Within r2SCAN+rVV10, Nd2O3(0001) (P-3m1) grown on NaCl(100) (Fm-3m) is found to have a work of separation of 0.354 J/m², a shortest distance across of 2.53 Å and an interface dipole of 0.255 eV.
LaBr3(10-11) (P6_3/m) grown on Bi4Te3(10-11) (R-3m) was studied in r2SCAN+rVV10, where its work of separation equals 0.289 J/m², its shortest distance across equals 3.10 Å and its interface dipole equals 0.391 eV.
Cu(110) (Fm-3m) grown on VNi3(001) (I4/mmm), fit 3 was studied in r2SCAN+rVV10, where its work of separation equals 4.09 J/m², its shortest distance across equals 2.41 Å and its contact potential equals -0.237 eV.
Within r2SCAN+rVV10, ZnCr2O4(111) (Fd-3m) grown on 4H SiC(10-10) is found to have a work of separation of 2.63 J/m², a shortest distance across of 1.58 Å and an interface dipole of -0.644 eV.
Si(110) (Fd-3m) grown on Ca2SnO4(101) (Pbam), fit 2 was studied in r2SCAN+rVV10, where its work of separation equals 1.66 J/m², its shortest distance across equals 1.63 Å and its interface dipole equals 1.92 eV.
Within r2SCAN+rVV10, the Li2O(111) (antifluorite type)–Tl(0001) interface (remark: this method failed a lab check: a work of adhesion's change between two substrates) is found to have a work of separation of 0.360 J/m², a work of adhesion (at most twice the metal's surface energy) of 0.357 J/m² and a contact angle of 104 degrees.
Ba2ZrS4(001) (I4/mmm) grown on ZrS3(001) (P2_1/m) was studied in r2SCAN+rVV10, where its work of separation equals 0.325 J/m², its shortest distance across equals 3.44 Å and its interface dipole equals -0.285 eV.
WC(10-11) (P-6m2) grown on TiSi2(111) (Fddd) was studied in r2SCAN+rVV10, where its work of separation equals 3.78 J/m², its shortest distance across equals 1.94 Å and its contact potential equals -0.377 eV.
Within r2SCAN+rVV10, Fm-3m SrTe(100) on P-3m1 BaMg2Bi2(10-11) is found to have a work of separation of 0.657 J/m², a shortest distance across of 2.89 Å and an interface dipole of -0.323 eV.
Within r2SCAN+rVV10, ZnS(110) (F-43m) grown on LaAlO3(110) (Pm-3m), fit 2 is found to have a work of separation of 0.609 J/m², a shortest distance across of 1.99 Å and an interface dipole of 0.895 eV.
PbTe(100) (Fm-3m) grown on NaScO2(10-14) (R-3m) was studied in r2SCAN+rVV10, where its work of separation equals 0.445 J/m², its shortest distance across equals 2.63 Å and its interface dipole equals 1.23 eV.
BaF2(111) (Fm-3m) grown on Rb2HgO2(110) (I4/mmm) was studied in r2SCAN+rVV10, where its work of separation equals 0.397 J/m², its shortest distance across equals 2.69 Å and its interface dipole equals 0.485 eV.
Within r2SCAN+rVV10, MgTa2O6(100) (P4_2/mnm) grown on AuBr(001) (P4_2/ncm) is found to have a work of separation of 0.178 J/m², a shortest distance across of 2.89 Å and an interface dipole of 0.0902 eV.
Within r2SCAN+rVV10, SrGd2O4(001) (Pnma) grown on Na3AgO2(112) (Ibam) is found to have a work of separation of 0.999 J/m², a shortest distance across of 2.27 Å and an interface dipole of 1.13 eV.
Within r2SCAN+rVV10, MgCl2(0001) (P-3m1) grown on ZrS2(0001) (P-3m1) is found to have a work of separation of 0.235 J/m², a shortest distance across of 3.67 Å and an interface dipole of -0.0588 eV.
TeO3(0001) (R-3c) grown on SeO2(100) (P4_2/mbc) was studied in r2SCAN+rVV10, where its work of separation equals 0.702 J/m², its shortest distance across equals 1.99 Å and its interface dipole equals 0.0624 eV.
Within r2SCAN+rVV10, PdSb2(100) (Pa-3) grown on RbH(100) (Fm-3m), fit 2 (remark: this method failed a lab check: work of separation) is found to have a work of separation of 0.369 J/m².
Within r2SCAN+rVV10, Fm-3m CaS(100) on R-3m CaCN2(01-12) is found to have a work of separation of 0.515 J/m², a shortest distance across of 2.55 Å and an interface dipole of 0.476 eV.
Within r2SCAN+rVV10, NaF(100) (Fm-3m) grown on PbSe(100) (Fm-3m), fit 2 is found to have a work of separation of 0.286 J/m², a shortest distance across of 2.99 Å and an interface dipole of -0.483 eV.
Within r2SCAN+rVV10, Ba2SnO4(001) (I4/mmm) grown on CdTe(100) (F-43m) is found to have a work of separation of 0.571 J/m², a shortest distance across of 2.20 Å and an interface dipole of -2.17 eV.
Within r2SCAN+rVV10, the ZrO2(110) (polar orthorhombic hafnia structure)–Ir(001) interface (remark: this method failed a lab check: a work of adhesion's change between two substrates) is found to have a work of separation of 1.84 J/m², a work of adhesion (at most twice the metal's surface energy) of 1.84 J/m² and a contact angle of 119 degrees.
Within r2SCAN+rVV10, F-43m ZnS(110) on Pm-3m SrTiO3(110), fit 4 is found to have a work of separation of 0.546 J/m², a shortest distance across of 2.00 Å and an interface dipole of 1.11 eV.
Within r2SCAN+rVV10, Pnma SrHfO3(010) on Fm-3m NiO(100) is found to have a work of separation of 2.40 J/m², a shortest distance across of 2.07 Å and an interface dipole of -0.509 eV.
Within r2SCAN+rVV10, GeO2(100) (P4_2/mnm) grown on MoSe2(0001) (P6_3/mmc) is found to have a work of separation of 0.317 J/m², a shortest distance across of 3.15 Å and an interface dipole of 0.482 eV.